{"compound": "BeY3CrS7", "space_group": "P63", "system": "neutral Cu interstitial, 24-atom cell", "method": "PBEsol+DMFT", "remark": "not the ground state", "largest persistent d-electron local moment in the paramagnet [μ_B]": 3.457, "largest instantaneous d-shell magnetic moment [μ_B]": 3.639}
{"compound": "Hf-Zn-Ga compound Hf2Zn2Ga", "space_group": "Cmmm, no. 65", "system": "(110) facet, film 8.0 angstroms in thickness", "method": "r2SCAN+SOC", "surface energy [J/m2]": 2.1}
{"compound": "indium aluminum nitride InAl2N3", "space_group": "Cc, no. 9", "system": "(010) facet, film 9.7 angstroms in thickness", "method": "SG4", "conduction band minimum below the vacuum level [eV]": 3.7}
{"compound": "Ca-Zn-Cd compound Ca3Zn2Cd2", "space_group": "Immm, no. 71", "method": "PET-MAD-S 1.6 (machine-learned potential)", "polycrystalline shear modulus in the Voigt-Reuss-Hill approximation [GPa]": 17.21, "VRH-averaged elastic modulus E [GPa]": 44.39, "highest zone-center phonon frequency of the computed cell [cm^-1]": 190.7, "formation energy referenced to the Immm phases of Ca3Zn4 and Ca3Cd4 [meV atom⁻¹]": -2.469, "VRH Poisson's ratio": 0.290, "longitudinal wave speed c_L in a polycrystal [km/s]": 3.651}